PBEsol run on hexagonal MoCoGaC (P6₃mc) finished: volume per atom = 11.6 Å^3/atom